Calculated properties

Formula & Case & Functional & r(Hf–Cl) of the scissile bond [Å] & Mayer bond order for the hafnium–chlorine bond that undergoes cleavage in the reaction & r(Al–C) of the scissile bond [Å] & Mayer bond order for the aluminum–carbon bond that undergoes cleavage in the reaction & r(Hf–C) for the bond made in the reaction [Å] & Hafnium-carbon bond order from Mayer analysis for the bond that the reaction forms \\
\hline
intermediate complex in the ligand exchange Hf(CH$_3$)$_2$Cl$_2$ + Al(CH$_3$)$_3$ → Hf(CH$_3$)$_3$Cl + Al(CH$_3$)$_2$Cl in the gas phase & on the singlet surface but off the reaction path, with the old bonds as well as the new & ωB97X-D3(BJ) & 2.61 & 0.51 & 2.03 & 0.79 & 2.59 & 0.37 \\